Simulation summary

orthorhombic PbUF$_{6}$ (Cmme) was studied in r2SCAN+U, where its net magnetic moment equals 0.0 μB per atom. SrPtOsO6 (P312) was studied in DFT-r2SCAN, where its net magnetic moment equals 0.2 μB per atom. tetragonal U$_{2}$RuGa$_{8}$ (P4/mmm) was studied in DFT-r2SCAN, where its net magnetic moment equals 0.0 μB per atom. tetragonal NbMn$_{3}$Pt$_{12}$ (P4/mmm) was studied in DFT-r2SCAN, where its net magnetic moment equals 0.0 μB per atom. Within r2SCAN+U, CrV2O6 (C2) is found to have a net magnetic moment of 0.4 μB per atom. Within DFT-r2SCAN, Sc4Co3In16 (P4/mmm) is found to have a net magnetic moment of 0.0 μB per atom. Ti4SnSb (I4mm) was studied in DFT-r2SCAN, where its net magnetic moment equals 0.0 μB per atom. orthorhombic V$_{2}$Ga (Cmcm) was studied in DFT-r2SCAN, where its net magnetic moment equals 0.0 μB per atom. Within DFT-r2SCAN, La3IrSn3 (C2/m) is found to have a net magnetic moment of 0.0 μB per atom. Within r2SCAN+U, triclinic RaLuFe$_{4}$O$_{7}$ (P1) is found to have a net magnetic moment of 0.0 μB per atom. Within DFT-r2SCAN, CsCrN2 (Fd-3m) is found to have a net magnetic moment of 0.2 μB per atom. monoclinic Li$_{2}$CuBr$_{4}$ (C2/m) was studied in r2SCAN+U, where its net magnetic moment equals 0.0 μB per atom. monoclinic TiFePt$_{3}$ (C2/c) was studied in DFT-r2SCAN, where its net magnetic moment equals 0.7 μB per atom. Within r2SCAN+rVV10, rhombohedral La$_{2}$FeSi (R3m) is found to have a net magnetic moment of 0.0 μB per atom. cubic Co$_{3}$PtN (Pm$\bar{3}$m) was studied in DFT-r2SCAN, where its net magnetic moment equals 1.1 μB per atom. Within DFT-r2SCAN, monoclinic Cu$_{3}$BrF$_{4}$ (C2/c) is found to have a net magnetic moment of 0.2 μB per atom.